Within r2SCAN+rVV10, GdTmH2Cl4 (P-6m2, hexagonal) is found to have an in-plane electron effective mass m*ab of 38 m0.
Na2Nb3Cl9 (C2/m) was studied in r2SCAN, where its electron effective mass at 3° from the a axis equals 6.4 m0, its conduction-band effective mass along b equals 11 m0 and its me* (3° from c*) equals 12 m0.
Within r2SCAN+rVV10, C14H17N5OS2Zn (P-1, triclinic) is found to have an effective electron mass at 4° to the c direction of 19 m0.
MgRu2O6 (P-31m, trigonal) was studied in r2SCAN, where its in-plane electron effective mass m*ab equals 1.6 m0 and its electron effective mass along [001] equals 5.7 m0.
Rb2Se2 (P-62m, hexagonal) was studied in r2SCAN+rVV10, where its in-plane electron effective mass m*ab equals 2.1 m0 and its electron effective mass along [001] equals 0.16 m0.
Within r2SCAN+U, CaFe2O2(AsO4)2 (C2/m, monoclinic) is found to have a conduction-band effective mass along b of 2.9 m0 and an electron effective mass at 8° from the normal to the bc plane of 47 m0.
Within r2SCAN+rVV10, BiGa2Se4 (P4/nnc, tetragonal) is found to have an in-plane electron effective mass m*ab of 1.9 m0 and an electron effective mass along [001] of 0.82 m0.
ordered BaTe0.5S0.5 (Pmmn, orthorhombic) was studied in r2SCAN+rVV10, where its conduction-band effective mass along b equals 0.34 m0, its electron effective mass me* along the a direction equals 0.46 m0 and its electron effective mass along [001] equals 0.56 m0.